DFT results

* free-standing (111) slab of monoclinic (P21/c) HfO₂ with 6 cation layers, bare, doped with 2 N for O and 1 O vacancy per 49 Å² cell, dopants in the second cation layer: r²SCAN+rVV10 (remark: this method missed its lab check; includes a lasting rearrangement of the host; includes a move of the O vacancy to the surface) segregation energy (mid-slab reference, negative values favourable) -0.389 eV per N
* amorphous oxide of In and Zn in the atomic ratio 2:1, O atom (neighbours Zn at 1.90 Å (which has 4 O), Zn at 1.93 Å (4 O), Zn at 1.97 Å (3 O), Zn at 1.98 Å (4 O); 2.95 Å from the defect) at interstitial H (charge -1; as H on metal; nearest metals Zn at 1.6 Å, Zn at 1.8 Å, Zn at 2.9 Å, In at 2.9 Å and In at 3.1 Å): r²SCAN ΔSCF (remark: not checked against measurements; a learned potential made the glass; usually not the lowest form at this charge; without the cell's charged background, about 0.2 eV higher per unit of positive charge) O 1s XPS binding energy shift vs. the mean over O atoms in the defect-free film 0.42 eV
* product-side complex on the gas-phase ligand-exchange pathway from InHCl₂ + AlH₃ to InH₂Cl + AlH₂Cl, 2S+1 = 1: ωB97M-V//ωB97X-D3(BJ) (remark: not checked against measurements) relative enthalpy at 298 K (vs. separated reactants) -191.4 kJ mol⁻¹
* Ru (P6₃/mmc, No. 194), decohesion at a (0001) layer of tantalum atoms substituting for ruthenium, Ta coverage 3.95 atoms nm⁻² or 1 per 4 primitive 1×1 cells, no net cell charge, cleavage through a 2.13 Å interlayer gap, Ta on the relaxed free surface after separation: DFT (r2SCAN) E_vac − E_F (of the face with Ta) 5.0 eV
* otherwise clean GaP(001)-2×4 with mixed dimers, reaction AsH3(g) + CH3* → AsH2* + CH4(g) (exchange with a surface group; the molecule's H atom bonds to the surface group's C atom, and the rest of the molecule stays on the surface) at a surface Ga atom, a neighbouring P bears H, 2.36 nm² cell: transition-state theory on HSE06-D3(BJ)//r²SCAN+rVV10 (remark: not checked against measurements; the barrier may be largely the molecule's release from another site) common logarithm of the barrier-crossing frequency per free site, in s⁻¹, from the gas at 1 Torr and 400 °C -5.9, common logarithm of the barrier-crossing frequency per free site, in s⁻¹, from the gas at 1 Torr and 550 °C -4.4, common logarithm of the barrier-crossing frequency per free site, in s⁻¹, from the gas at 1 Torr and 700 °C -3.4, log10 of the rate constant in s⁻¹ from the adsorbed state at 400 °C -0.8, log10 of the rate constant in s⁻¹ from the adsorbed state at 550 °C 1.4, log10 of the rate constant in s⁻¹ from the adsorbed state at 700 °C 3.0
* 4H-SiC (P63mc), Rh on Si's site, 4H polytype, charge 0, spin 1/2, on the hexagonal site of Si, about Cs symmetry, nucleus: C with 3 Si at 1.86 to 1.89 Å and 1 Rh at 1.98 Å, 1.98 Å from the atom with the most spin: r²SCAN on HSE06 geometries atomic spin population (Voronoi partitioning) 0.056 electrons
* amorphous oxide of Ga and Zn in the atomic ratio 5:1, Ga atom (bonded to 4 O; to 5 O without the defect; 2.18 Å from the defect) at an O vacancy (charge +2; the missing O was bonded to 3 Ga; nearest metals Ga at 2.2 Å, Ga at 2.5 Å, Ga at 2.6 Å, Ga at 3.1 Å and Zn at 3.1 Å): DFT (r2SCAN) (remark: such values missed their lab check; a learned potential made the glass) ⁷¹Ga QCC (C_Q) -29.6 MHz, electric field gradient asymmetry parameter 0.70
* Rh (Fm3̄m, No. 225), randomly distributed Mo_Rh substitutional defects, 2.9 defects per 100 lattice sites: r²SCAN on PBEsol geometries N(E_F) 1.1 states/(eV atom)
* gaseous Ta(OH)Cl4: ωB97X-D3(BJ) μ_tot 1.69 D
* amorphous 4:2:3 indium-gallium-zinc oxide, hydroxyl's O at interstitial H (charge -1; with two electrons trapped on metals): DFT (r2SCAN) (remark: such values missed their lab check; a learned potential made the glass; most sites may ionize in a larger cell; some sites include a lasting rearrangement of the glass; most sites are probably less stable than at charge +1) mean abs(C_Q) of ¹⁷O bonded to 2 In and 1 Zn (6 sites) 5.30 MHz
* SiO₂ on polar 4H-SiC surfaces, C atom (bonded to 2 H at 1.08 to 1.10 Å and 2 Si at 1.95 to 1.98 Å; bonded to the added H; 0.7 Å into the amorphous SiO2 from the interface at the Si face (0001) of 4H-SiC) at interstitial H (charge +1; 1.1 Å into the amorphous SiO2 from the interface at the Si face (0001) of 4H-SiC) in a stack: HSE06 ΔSCF (remark: atoms' shifts narrowly missed their lab check; one small model of the interface) ΔE_B(C 1s) relative to the same atom in the defect-free system 0.50 eV
* polar orthorhombic (Pca21) ZrO2 with Sc on 12.5% of the cation sites and compensating vacancies on 3.12% of the O sites, (001) film at -2% biaxial strain, one quasi-random Zr28Sc4O62 cell, single domain, axis 1 the long one and 3 along the polarization as counted from fluorite: DFT (r2SCAN) (remark: not checked against measurements; the polar phase is strongly distorted) piezoelectric coefficient e33 1.60 C m⁻², piezoelectric coefficient e31 2.52 C m⁻², piezoelectric coefficient e32 -1.91 C m⁻², piezoelectric coefficient e15 0.41 C m⁻², piezoelectric coefficient e24 1.13 C m⁻²
* a regular Si-Si bond with added OH near the interface of SiO2 on Si(001) (model 2), 1.9 Å into the Si from interface 1: DFT (r2SCAN) (remark: one site in one model; a lower structure may be missing; not checked against measurements) E_pass with O₂ and H₂ molecules, E_F at midgap of Si, negative means exothermic -3.40 eV, passivation energy with H₂O, releasing 1/2 H₂ (negative if exothermic, Fermi level at Si midgap) -0.91 eV
* rutile SnO₂ (P4₂/mnm, No. 136), C_O defect, charge state -1, 1 unpaired electron: PBEsol (partly with r²SCAN force constants) + T-matrix (remark: not checked against measurements; the defect's scattering is probably a little low; a charged defect's resonance can depend on the cell's size; leaves out scattering by the defect's spin or reorientation) lowest resonant phonon-scattering frequency, sharp or broad, from the scattering phase shifts 4.5 THz
* single Zr atom adsorbed at the B step edge (triangular microfacet) of Ir(111): RPBE (remark: the same calculation in r2SCAN+rVV10 missed its lab check on metal adatoms) E_ads(step foot) relative to the gas-phase atom (negative = exothermic) -7.983 eV
* rutile GeO₂ (P4₂/mnm, No. 136), Pdᵢ defect, under the most favourable growth conditions for the dopant, Δμ_Pd = 0 eV relative to the elemental phase: r²SCAN with HSE06 band edges (remark: a lower state may be missing; not checked against measurements) E_f(q = +2, E_F = E_VBM) 2.04 eV, E_f(q = +1, E_F = E_VBM) 4.59 eV, E_f(q = 0, E_F = E_VBM) 7.57 eV, formation energy (E_F = E_g/2) 5.80 eV
* CH₃N(CH₃)CH₂C(CH₃)O adsorbed on Al/Ni-terminated NiAl(110) precovered with 2.4 dmap per nm², 1.64 nm² cell, dmap: 1-dimethylamino-2-propoxide: rev-vdW-DF2 (remark: this method missed its lab check on clean surfaces; the layer has a lower arrangement that the search missed) E_ads (negative if bound) -0.49 eV
* FeCo (Pm3̄m, No. 221), stretched along [100], otherwise unconstrained: RPBE (remark: not checked against measurements; the functionals may not fail in the same way) ε_eng at peak tensile stress 13.2 %
* saddle point for F migration into the Si-terminated (011) surface of PtSi, axes b < a < c, the most weakly bound atom of an adsorbed layer of 5.1 F atoms/nm² (4 per cell), with the others left on the surface, between its most stable site on the surface and that up to 2.37 Å deep: rev-vdW-DF2 (remark: the saddle leads to a state with a displaced host atom) F height above the topmost atoms of the clean surface -1.05 Å, d_min(F–Si) 1.63 Å, distance d_F–F to the nearest neighbouring F of the overlayer 4.62 Å, net charge on fluorine (Bader partitioning) -0.90 e
* elementary step Co(CH₃CH(CH₃)NCHCNCH(CH₃)CH₃)(ads) → Co(ads) + CH₃CH(CH₃)NCHCNCH(CH₃)CH₃(ads) on the mixed Co/Si-terminated CoSi₂(110) surface: harmonic transition-state theory on r²SCAN+rVV10//rev-vdW-DF2 (remark: the same calculation in rev-vdW-DF2 missed its lab check on barriers; an earlier saddle may be higher) log10 of the forward rate coefficient in s⁻¹ at 200 °C 10.3, log10 of the forward rate coefficient in s⁻¹ at 300 °C 10.7, log10 of the forward rate coefficient in s⁻¹ at 400 °C 11.0, log10 k_b (s⁻¹ per site, unit coverages) at 300 °C 3.8
* alpha-Al₂O₃ (R3̄c, No. 167), Hf_Al–La_Al center, charge-state-specific ground-state geometry: hybrid DFT (HSE06) (remark: the supercell may bias an open shell's anisotropy; not checked against measurements) formation energy change ΔE_form of the defect in charge state 0 for a -1.5% hydrostatic change in cell volume 738 meV, formation energy change ΔE_form of the defect in charge state 0 for a +1.5% hydrostatic change in cell volume -718 meV, formation energy at -2% (001) biaxial strain relative to the unstrained crystal, q = 0 2048 meV, formation energy at +2% (001) biaxial strain relative to the unstrained crystal, q = 0 -1927 meV, formation enthalpy change of the defect in charge state 0 with uniaxial loading along [100] to -1% strain, preferred orientation 349 meV, formation enthalpy change of the defect in charge state 0 with uniaxial loading along [100] to +1% strain, preferred orientation -347 meV
* the reaction cyclo[CH2CH2CH2CH2CH]* → cyclo[CH2CH2CH2CHCH]* + H* on Al-terminated D023-ZrAl3(110): r²SCAN+rVV10//rev-vdW-DF2 (remark: not checked against measurements) reaction energy for separately adsorbed reactants and products 0.05 eV
* O vacancy near the interface of Hf₀.₅Zr₀.₅O₂/SiO₂ on Si(001), 3.6 Å into the amorphous Hf0.5Zr0.5O2 from interface 2, the first interface of SiO2 with Hf0.5Zr0.5O2, at a site bonded to 1 Hf + 3 Zr: HISS (remark: one site in one model; a metastable level in HSE06; a nearby site is lower; a lower state of another sort isn't counted; the same calculation in HSE06 missed its lab check) +1/0 trap level above the silicon valence band edge 0.84 eV
* a-InGaZnO₄ (6.9 OH/nm²), band of the bend of OH bonded to Ga and W (mixed with the W-F stretch of F bonded to W; the lower in wavenumber of 2 such; one mode per cell) at the reacting site before the step O-H* + O-WF5* → (O)2WF4* + HF (earlier: WF6 binds at O-H and loses F as HF), cell area 1.2 nm²: r²SCAN+rVV10 (remark: not checked against measurements; one small patch, and a learned potential made the glass) integrated IR absorption intensity per cell, polarised along the surface normal 16 km/mol